Calculations on Mo replacing W (Mo<sub>W</sub>) (site 3 of 3) in W<sub>3</sub>V<sub>2</sub>C<sub>2</sub>N<sub>3</sub> (No. 156) (site fraction 1/12) with HSE yield a substitutional energy of -0.24 eV. Calculations on Br substituting for Te (site 4 of 4) in Zn2SeTe (P3m1) (1 in 12) with r2SCAN+D3(BJ)-ATM (remark: doubtful: it includes the strain energy of another functional's geometry) yield a substitutional energy of 0.89 eV. With HSE, we obtain for Al replacing In (Al<sub>In</sub>) in FeInB<sub>2</sub>O<sub>6</sub> (No. 148) (site fraction 1/4) (remark: not the ground state; doubtful: it includes the strain energy of another functional's geometry) a substitutional energy of -2.82 eV. With PET-OMAD-S (machine-learned potential), we obtain for Sn replacing Al (Sn<sub>Al</sub>) (site 1 of 3) in Al<sub>10</sub>Cu<sub>4</sub>Ru (No. 139) (site fraction 1/20) a substitutional energy of 0.28 eV.